rev-vdW-DF2 gives adsorbed SiH₃SiH₂ on tetragonal MoSi₂(112) (Si termination, 16.9 F/nm² preadsorbed) (surface cell area 1.24 nm²) (remark: the surface itself rearranges; the layer rearranges into a higher form than its reference, and a lower one may exist; the layer has a lower arrangement that the search missed; may include a further rebuilding of the surface) a nearest-neighbour distance from adsorbate Si to surface Si of 2.42 Å, a length of the Si–H bond in the adsorbed state of 1.49 Å and an intra-adsorbate Si–Si bond length of 2.36 Å.

rev-vdW-DF2 gives SiHI₂ on Si-terminated NbSi₂(101̄2) with 13.7 preadsorbed Si atoms per nm² (surface cell area 1.53 nm²) (remark: the layer has a lower arrangement that the search missed) a nearest-neighbour distance from adsorbate Si to surface Si of 2.35 Å, a length of the longest I-Si bond within the adsorbed species of 2.50 Å and a length of the Si–H bond in the adsorbed state of 1.50 Å.